First-principles data

[PBEsol] AgAuK₄P₂ (C2/m), neutral Ag monovacancy, 32-atom host supercell (remark: doubtful: the moment doesn't fit the electron count, so bands are partly filled on this k-mesh): net spin moment of the cell = 0.554 μB, largest spin moment on one atom = 0.102 μB